Calculated properties

Q: What does r2SCAN meta-GGA give for Pd<sub>2</sub>Ni in #139 (uniaxial strain ∥ [001]: +3%) (remark: doubtful: the result may have an error that comes from the set-up or the analysis)?
A: The lowest optical phonon at the zone centre (negative if imaginary) is -61.45 cm⁻¹.

Task: estimate the HSE06 hybrid DFT result for ZrFe5 in F-43m.
Answer: energy of formation -0.1 eV/atom

Q: What does DD-r2SCANH give for ThSe<sub>2</sub>Cl<sub>2</sub> in #12 ((001) in-plane biaxial strain of -1.5%)?
A: The calculated smallest direct gap is 2.811 eV.

Task: estimate the r2SCAN meta-GGA result for SrMn2Sb2 in P-3m1 (-1% biaxial strain in the (0001) plane) (remark: not the ground state; doubtful: it relaxed to a cell whose proportions differ from the given one's by over 8%).
Answer: lowest optical phonon at the zone centre (negative if imaginary) 63.43 cm⁻¹

Q: What does HSE06 hybrid DFT give for Na<sub>2</sub>SrMgBi<sub>2</sub> in #115?
A: The calculated band gap is 0.5 eV.

Q: What does HSE06 hybrid DFT give for Zn<sub>6</sub>SSe<sub>4</sub>Te in #156?
A: The calculated smallest direct gap is 1.412 eV.

Task: estimate the vdW-DF-cx result for ZnSnF6 in R-3 (-1.5% biaxial strain in the (0001) plane).
Answer: calculated band gap 3.9 eV

In the lab, Fe3Al (Fm-3m) shows a saturation moment per atom of 1.3 μB.
Q: What does r2SCAN meta-GGA give for triiron aluminide (Fe<sub>3</sub>Al) in #225?
A: The net moment is 1.9 μB/atom.

Task: estimate the WC result for ordered Mg<sub>0.5</sub>Zn<sub>0.5</sub>Lu in #225.
Answer: density of states within about 0.2 eV of the Fermi level 0.928 states/eV per atom and mean Fermi velocity 3.015 10⁵ m/s

Task: estimate the r2SCAN+rVV10 result for titanium triselenide (TiSe<sub>3</sub>) in #11 (remark: doubtful: it includes the strain energy of another functional's geometry).
Answer: energy of formation -1.0 eV/atom

Q: What does DFT-LDA give for Al<sub>4</sub>NPAs<sub>2</sub> in #38?
A: The calculated band gap is 0.0 eV.

Q: What does SevenNet-0 (machine-learned potential) give for In<sub>4</sub>AlP<sub>3</sub>Sb<sub>2</sub> in #44 (pressure: 4 GPa)?
A: The lowest optical phonon at the zone centre (negative if imaginary) is 30.54 cm⁻¹.

Q: What does r2SCAN meta-GGA give for In<sub>5</sub>As<sub>3</sub>SO<sub>2</sub> in #25?
A: The mean distance from O to its 2 nearest neighbours is 2.150 Å.

Task: estimate the SevenNet-l3i5 (machine-learned potential) result for PdSeO4 in C2/c (+1.2% uniaxial strain along [100]).
Answer: volume 17 Å³/atom

Task: estimate the rVV10 result for CSe in #198 (remark: doubtful).
Answer: lowest optical phonon at the zone centre (negative if imaginary) 45.32 cm⁻¹

Q: What does DFT-LDA give for MnCd<sub>3</sub>O<sub>4</sub> in #47 (remark: not the ground state; doubtful: it includes the strain energy of another functional's geometry)?
A: The energy of formation is -1.2 eV/atom.